DFT results

formula & space group & system & method & remark & formation energy E$_{f}$ [eV] \\
\hline
Sc$_{8}$GeAs$_{5}$ & I$\bar{4}$, No. 82 & neutral As vacancy (site 2 of 2), 28-atom simulation cell, with respect to the elemental phases & rMS-RPBEl & doubtful: it includes the strain energy of another functional's geometry & 3.61 \\
Y$_{8}$As$_{3}$Te$_{4}$Se & R$\bar{3}$m, No. 166 & neutral As vacancy, 32-atom simulation cell, with respect to the elemental phases & DFT-r2SCAN & - & 4.55 \\
ordered PbSe$_{0.375}$Te$_{0.625}$ & P$\bar{4}$m2, No. 115 & neutral Te self-interstitial, 32-atom simulation cell, with respect to the elemental phases & DFT-HSE06 & doubtful: it includes the strain energy of another functional's geometry & 1.54 \\
ordered CdS$_{0.6}$Se$_{0.4}$ & Immm, No. 71 & neutral S vacancy (site 1 of 2), 30-atom simulation cell, with respect to the elemental phases & PET-OMat-S+D3(BJ) (machine-learned potential) & - & 2.62 \\
HfNb$_{4}$WC$_{4}$ & P$\bar{1}$, No. 2 & neutral C vacancy (next to 1 Hf, 3 Nb and 2 W), 30-atom simulation cell, with respect to the elemental phases & PET-OMat-S (machine-learned potential) & - & 1.23 \\
USAs & P4/nmm, No. 129 & neutral antisite As on the S sublattice, 24-atom simulation cell, with respect to the elemental phases & rVV10 & doubtful: it includes the strain energy of another functional's geometry & 1.78 \\
PdAl$_{3}$ & Pnma, No. 62 & neutral Pd vacancy, Pd-rich limit, 32-atom supercell & optB88-vdW & doubtful: it includes the strain energy of another functional's geometry & 2.13 \\
CaY$_{2}$HfAs$_{4}$ & P2/m, No. 10 & neutral Y vacancy (site 1 of 2), 32-atom simulation cell, with respect to the elemental phases & AM05 & doubtful: it includes the strain energy of another functional's geometry & 5.48 \\
ZrTa5Mo6 & C2/m & neutral Ta vacancy (site 2 of 3), 24-atom cell, from the pure elements & SevenNet-l3i5 (machine-learned potential) & - & 3.41 \\
Mg6CrMnO8 & P4/mmm & neutral O interstitial, 32-atom cell, from the pure elements & DFT-HSE06 & doubtful: it includes the strain energy of another functional's geometry & 1.74 \\
La2YSb2 & P4/mbm & neutral La vacancy, 30-atom cell, from the pure elements & DFT-PBEsol & - & 2.37 \\
ZrPd$_{14}$Au & P4/mmm, No. 123 & neutral Pd vacancy (site 3 of 5), 32-atom simulation cell, with respect to the elemental phases & MACE-MPA-0 (machine-learned potential) & - & 1.28 \\
CaMg$_{8}$Al$_{4}$ & C2/m, No. 12 & neutral Mg vacancy (12-fold site), 26-atom simulation cell, with respect to the elemental phases & TM & doubtful: it includes the strain energy of another functional's geometry & 1.11 \\
MgTiO$_{3}$ (magnesium metatitanate) & P$\bar{1}$, No. 2 & neutral Ti vacancy, 30-atom simulation cell, with respect to the elemental phases & DFT-HSE06 & doubtful: it includes the strain energy of another functional's geometry & 16.36 \\
CrRh$_{6}$Sn & P4/mmm, No. 123 & neutral interstitial C, 32-atom simulation cell, with respect to the elemental phases & DFT-r2SCAN & - & 0.14 \\
K$_{2}$TiNbO$_{6}$ & P4mm, No. 99 & neutral K vacancy (site 1 of 2), 30-atom simulation cell, with respect to the elemental phases & DFT-PBEsol & - & 4.65 \\
ScHf2Ga9 & P4/mmm & neutral Sc vacancy, 48-atom cell, from the pure elements & MACE-MPA-0 (machine-learned potential) & - & 2.08 \\
Ta$_{2}$PdAl$_{3}$ & P6$_{3}$/mmc, No. 194 & neutral antisite Pd on the Al sublattice, 36-atom simulation cell, with respect to the elemental phases & r2SCAN+SOC & doubtful: it includes the strain energy of another functional's geometry & 0.57 \\
BaSrMgTaO$_{6}$ & F$\bar{4}$3m, No. 216 & neutral O vacancy, 40-atom simulation cell, with respect to the elemental phases & DFT-PBEsol & - & -0.08 \\
Hf3GaC & Cmcm & neutral Hf-on-Ga antisite, 30-atom cell, from the pure elements & SCAN+rVV10 & doubtful: it includes the strain energy of another functional's geometry & 2.57 \\
TiMn2Pt & P4/mmm & neutral Pt vacancy, 32-atom cell, from the pure elements & DFT-PBEsol & - & 3.94 \\
PdNb$_{2}$S$_{6}$ & C2/m, No. 12 & neutral Nb vacancy, 27-atom simulation cell, with respect to the elemental phases & SevenNet-0 (machine-learned potential) & doubtful: it includes the strain energy of another functional's geometry & 4.71 \\
NbAgIn$_{2}$ & P4/mmm, No. 123 & neutral In vacancy, 32-atom simulation cell, with respect to the elemental phases & MACE-MPA-0 (machine-learned potential) & - & 1.30 \\
V$_{3}$RuRh$_{4}$ & Amm2, No. 38 & neutral Ru vacancy, 32-atom simulation cell, with respect to the elemental phases & DFT-HSE06 & doubtful: it includes the strain energy of another functional's geometry & -0.27 \\
PtPdSi & Cm, No. 8 & neutral Pt vacancy (4-fold site), 27-atom simulation cell, with respect to the elemental phases & SevenNet-0 (machine-learned potential) & doubtful: it relaxed to a cell whose proportions differ from the given one's by over 8% & 1.16 \\
HfAgZn & P$\bar{6}$2m, No. 189 & neutral Ag vacancy (next to 2 Ag, 6 Hf and 3 Zn), 27-atom simulation cell, with respect to the elemental phases & DFT-r2SCAN & - & 1.39 \\
WMo$_{3}$S$_{4}$Te$_{4}$ & Pmm2, No. 25 & neutral antisite Mo on the Te sublattice (next to 3 Mo), 24-atom simulation cell, with respect to the elemental phases & DFT-HSE06 & doubtful: it includes the strain energy of another functional's geometry & 4.48 \\
CoPSe (cobalt phosphoselenide) & P2$_{1}$3, No. 198 & neutral antisite Co on the P sublattice, 48-atom simulation cell, with respect to the elemental phases & r2SCAN+rVV10 & - & 3.28 \\
Ba$_{2}$Pd$_{6}$AlB & C2/m, No. 12 & neutral interstitial H, 30-atom simulation cell, with respect to the elemental phases & DFT-HSE06 & doubtful: it includes the strain energy of another functional's geometry & 0.13 \\
Ga$_{6}$Al$_{2}$NP$_{7}$ & Pm, No. 6 & neutral interstitial H, 32-atom simulation cell, with respect to the elemental phases & DFT-PBEsol & doubtful & 0.06 \\
Hf$_{2}$NbAg & P4/mmm, No. 123 & neutral Hf vacancy, 32-atom simulation cell, with respect to the elemental phases & DFT-HSE06 & doubtful: it includes the strain energy of another functional's geometry & 2.51 \\
CrHfCN & Cm, No. 8 & neutral Cr vacancy, 32-atom simulation cell, with respect to the elemental phases & DFT-PBEsol & - & 3.35 \\